Computed values

YIr₃B₂ (P6/mmm) | DFT-r2SCAN (remark: without LO-TO splitting) | highest zone-center phonon frequency: 637 cm⁻¹
TiCu2 (Cmcm) | DFT-r2SCAN (remark: without LO-TO splitting) | highest zone-center phonon frequency: 276 cm⁻¹
CaYSe₂F (P4/nmm) | DFT-r2SCAN (remark: without LO-TO splitting) | highest zone-center phonon frequency: 335 cm⁻¹
Ca₂FeO₃Br (P4/nmm) | r2SCAN+U+rVV10 (remark: without LO-TO splitting) | highest zone-center phonon frequency: 703 cm⁻¹
Sc₂TeS₂ (Immm) | r2SCAN+rVV10 (remark: without LO-TO splitting) | highest zone-center phonon frequency: 338 cm⁻¹
Ga₂AlAsTe₃ (Cm) | r2SCAN+rVV10 (remark: without LO-TO splitting) | highest zone-center phonon frequency: 367 cm⁻¹
Rb₂YInI₆ (R3) | r2SCAN+rVV10 (remark: has imaginary modes; without LO-TO splitting) | highest zone-center phonon frequency: 156 cm⁻¹
Ca₂GaSbO₆ (P2₁/c) | DFT-r2SCAN (remark: without LO-TO splitting) | highest zone-center phonon frequency: 748 cm⁻¹
orthorhombic NdCoO₃ (Pnma) | r2SCAN+U (remark: without LO-TO splitting) | highest zone-center phonon frequency: 704 cm⁻¹
RbNdTe₄ (P4/nbm) | r2SCAN+rVV10 (remark: without LO-TO splitting) | highest zone-center phonon frequency: 180 cm⁻¹
Ba2GeO4 (P21/m) | DFT-r2SCAN (remark: without LO-TO splitting) | highest zone-center phonon frequency: 733 cm⁻¹
Gd(SO₄)F (Pnma) | DFT-r2SCAN (remark: without LO-TO splitting) | highest zone-center phonon frequency: 1265 cm⁻¹
BaRhAsO₆ (P312) | DFT-r2SCAN (remark: without LO-TO splitting) | highest zone-center phonon frequency: 699 cm⁻¹
BaGa₄ (I4/mmm) | DFT-r2SCAN (remark: without LO-TO splitting) | highest zone-center phonon frequency: 191 cm⁻¹
CsTlF₃ (Fm-3m) | DFT-r2SCAN (remark: has imaginary modes; without LO-TO splitting) | highest zone-center phonon frequency: 442 cm⁻¹
Ba4Ta2O9 (P-3c1) | DFT-r2SCAN (remark: has imaginary modes; without LO-TO splitting) | highest zone-center phonon frequency: 747 cm⁻¹
BaAu2GeSe2S2 (C2) | r2SCAN+rVV10 (remark: without LO-TO splitting) | highest zone-center phonon frequency: 368 cm⁻¹
Sc₂GeSe₄ (Fd-3m) | r2SCAN+rVV10 (remark: has imaginary modes; without LO-TO splitting) | highest zone-center phonon frequency: 284 cm⁻¹
Ba₅Ho₈Mn₄O₂₁ (I4/m) | r2SCAN+U (remark: without LO-TO splitting) | highest zone-center phonon frequency: 610 cm⁻¹
Ca2CuNSe (P4/mmm) | DFT-r2SCAN (remark: without LO-TO splitting) | highest zone-center phonon frequency: 666 cm⁻¹
CaZrV₂O₈ (I-4m2) | DFT-r2SCAN (remark: without LO-TO splitting) | highest zone-center phonon frequency: 921 cm⁻¹
CuGa₃As₂Te₂ (P-4m2) | r2SCAN+rVV10 (remark: without LO-TO splitting) | highest zone-center phonon frequency: 261 cm⁻¹
La₂Mo₂O₇ (I4₁/a) | r2SCAN+U (remark: without LO-TO splitting) | highest zone-center phonon frequency: 675 cm⁻¹
Pb₅S₂I₆ (C2/m) | r2SCAN+rVV10 (remark: without LO-TO splitting) | highest zone-center phonon frequency: 286 cm⁻¹